First-principles data

When the aqueous cleavage of the Si-N bond of Si(SiH3)(NH2)2-NHSiH3 (a cluster model of silicon-rich nitride) by HF2⁻ (3 additional explicit H₂O, etchant at 1 mol L⁻¹, associative reaction path) is calculated with ωB97M-V/SMD//B3LYP-D4 (remark: this method missed its lab check), the electronic energy of adduct INT3 minus the sum of the electronic energies of the isolated reactants is -60.1 kJ mol⁻¹, the TS4 electronic energy for the H-transfer step referenced to the reactants at infinite separation is -42.0 kJ mol⁻¹, the ΔE_elec of adduct IM4 relative to the isolated reactants is -54.0 kJ mol⁻¹, the electronic energy of the fifth saddle point (breaking of the silicon–nitrogen bond) measured from the separated-reactant limit is -45.4 kJ mol⁻¹ and the product complex (PC) electronic energy relative to infinitely separated reactants is -117.4 kJ mol⁻¹.
We ran rev-vdW-DF2 on substitutional Cr on the Zr site in freestanding 1T-ZrSe2 monolayer and found that its ground-state charge for electron chemical potential at midgap is -1 e.